Calculated properties

When Ga substituting for Ge in magnesium orthogermanate (Mg2GeO4) (Imma, orthorhombic) (1 in 4) is calculated with HISS, the calculated largest energy gap near the Fermi level is 4.859 eV, the calculated gap between the highest occupied and lowest unoccupied levels is 0.000 eV, the cell spin magnetic moment is 1 Bohr magnetons and the maximum local spin moment is 0.331 Bohr magnetons. Experiment gives Mg2GeO4 (spinel, Fd-3m) an optical gap of 5.1 eV (film, spectroscopic ellipsometry).

We ran HSE06 hybrid DFT on In3Ga3Al2As8 (Cm, monoclinic) and found that its calculated largest energy gap near the Fermi level is 0.771 eV and its calculated gap between the highest occupied and lowest unoccupied levels is 0.771 eV.

When Co substituting for B in boron nitride (BN) (F-43m, cubic) (12.5% Co) is calculated with GGA-PBEsol (remark: doubtful: the moment doesn't fit the electron count, so bands are partly filled on this k-mesh), the calculated largest energy gap near the Fermi level is 1.927 eV and the calculated gap between the highest occupied and lowest unoccupied levels is 0.000 eV. Measurements on undoped BN (zincblende, F-43m) find a band gap of 6.4 eV (300 K).

When a neutral O interstitial in KMgH9C2O10 (P-1) (46-atom cell) is calculated with DD-r²SCANH (remark: doubtful), the calculated largest energy gap near the Fermi level is 7.617 eV.

When Be substituting for Si in β-cristobalite silica (I-42d, tetragonal) (1 in 16) is calculated with GGA-PBEsol, the calculated largest energy gap near the Fermi level is 5.132 eV and the calculated gap between the highest occupied and lowest unoccupied levels is 0.457 eV. Experiment gives undoped SiO2 (quartz, P3121) a band gap of 9.0 eV (approximate).

When Sn substituting for Si in HfSi2O6 (C2/c, monoclinic) (12.5% Sn) is calculated with DD-r²SCANH, the calculated largest energy gap near the Fermi level is 8.358 eV and the calculated gap between the highest occupied and lowest unoccupied levels is 8.358 eV.

We ran r²SCAN+D4 on Mg2Zn5S7 (R3m, rhombohedral) and found that its calculated largest energy gap near the Fermi level is 2.865 eV and its calculated gap between the highest occupied and lowest unoccupied levels is 2.865 eV.

We ran rSCAN on Pb8S5Se3 (P2/m) and found that its calculated largest energy gap near the Fermi level is 0.633 eV and its calculated gap between the highest occupied and lowest unoccupied levels is 0.633 eV.

We ran HISS on Cd2HgZnS4 (I-4) and found that its calculated largest energy gap near the Fermi level is 2.294 eV and its calculated gap between the highest occupied and lowest unoccupied levels is 2.294 eV.

We ran HSE06 hybrid DFT on Pb6SSe4Te (P1, triclinic) and found that its calculated largest energy gap near the Fermi level is 0.895 eV and its calculated gap between the highest occupied and lowest unoccupied levels is 0.895 eV.

When a neutral As monovacancy (site 3 of 5) in In7GaP3As5 (P1, triclinic) (32-atom cell) is calculated with r2SCAN meta-GGA, the calculated largest energy gap near the Fermi level is 0.449 eV and the calculated gap between the highest occupied and lowest unoccupied levels is 0.000 eV.

We ran GGA-PBEsol on vanadium substituting for In in cadmium indate (CdIn2O4) (I41/amd, tetragonal) (1 in 8) (remark: doubtful: the moment doesn't fit the electron count, so bands are partly filled on this k-mesh) and found that its calculated largest energy gap near the Fermi level is 1.196 eV and its calculated gap between the highest occupied and lowest unoccupied levels is 0.000 eV.

We ran GGA-PBEsol on Sc substituting for In in Rb2KInF6 (I4/m, tetragonal) (1 in 4) and found that its calculated largest energy gap near the Fermi level is 5.576 eV and its calculated gap between the highest occupied and lowest unoccupied levels is 5.576 eV.

We ran r²SCAN+rVV10 on a neutral native Pb interstitial in Pb6SSe3Te2 (C2/m, monoclinic) (36-atom cell) and found that its calculated largest energy gap near the Fermi level is 0.204 eV and its calculated gap between the highest occupied and lowest unoccupied levels is 0.204 eV.

We ran HSE06 hybrid DFT on a sheet of SnSSe and found that its calculated largest energy gap near the Fermi level is 1.638 eV and its calculated gap between the highest occupied and lowest unoccupied levels is 1.638 eV.

When Ga substituting for Pt (site 3 of 3) in platinum(II) sulfide (PtS) (P42/m, tetragonal) (1 in 16) is calculated with HSE06 hybrid DFT, the calculated largest energy gap near the Fermi level is 0.953 eV and the calculated gap between the highest occupied and lowest unoccupied levels is 0.000 eV. Experimentally, undoped PtS (P42/mmc) has an optical gap of 0.8 eV (298 K).